Simulation summary

r2SCAN run on Fe₆NiCo [Cmmm], +4.5% shear strain between [010] and [100] finished: mean density of states in a window of roughly ±0.2 eV centred on EF = 0.585 states/eV per atom, spin polarisation near the Fermi level = -55.87 %, maximum local spin moment = 2.858 μ_B, total energy per atom referenced to zero strain = 8.921 meV atom⁻¹, shear component of the stress tensor = 5.579 GPa
vdW-DF-cx run on SnNaTe₂ [I4/mcm] finished: mean density of states in a window of roughly ±0.2 eV centred on EF = 0.280 states/eV per atom